Calculated properties

SevenNet-0 (machine-learned potential) gives Sr4Ti2MoRuO12 (No. 139) a maximum phonon frequency at Γ (simulation cell) of 733.1 cm⁻¹ and an enthalpy of mixing ΔH$_{mix}$ from the P4/mmm end members Sr$_{2}$TiRuO$_{6}$ and Sr$_{2}$TiMoO$_{6}$ of -4.580 meV per atom. PET-MAD-S 1.6 (machine-learned potential) predicts that AlIn$_{3}$As$_{4}$ (P-43m) has a maximum phonon frequency at Γ (simulation cell) of 325.6 cm⁻¹. SevenNet-l3i5+D3(BJ) (machine-learned potential) predicts that Sb$_{2}$Te$_{3}$Se$_{2}$ (Cm) (remark: doubtful: it relaxed to a cell whose proportions differ from the given one's by over 8%) has a maximum phonon frequency at Γ (simulation cell) of 199.5 cm⁻¹ and an enthalpy of mixing ΔH$_{mix}$ from the C2/m end members Sb$_{2}$Te$_{5}$ and Sb$_{2}$Se$_{5}$ of 6.890 meV per atom. hybrid DFT (HSE06) gives Sr$_{2}$UNiO$_{6}$ (Fm-3m) (remark: doubtful) a maximum phonon frequency at Γ (simulation cell) of 816.6 cm⁻¹, a Poisson's ratio ν$_{H}$ in the Hill approximation of 0.317, a longitudinal sound velocity v$_{l}$ (polycrystalline) of 5.463 km s⁻¹, a v$_{t}$ (polycrystal) of 2.829 km s⁻¹ and a Debye temperature Θ$_{D}$ from the average sound velocity of 394.4 K. DFT (PBEsol) predicts that zinc-blende BAs has a maximum phonon frequency at Γ (simulation cell) of 728.5 cm⁻¹. hybrid DFT (HSE06) predicts that Li2UF8 (I4/mmm) has a maximum phonon frequency at Γ (simulation cell) of 611.5 cm⁻¹. SevenNet-l3i5 (machine-learned potential) gives SrCa$_{3}$Sn$_{2}$O$_{8}$ (Amm2) a maximum phonon frequency at Γ (simulation cell) of 776.6 cm⁻¹. DFT (PBEsol) gives SrZnO2 (Cmcm) a maximum phonon frequency at Γ (simulation cell) of 638.8 cm⁻¹.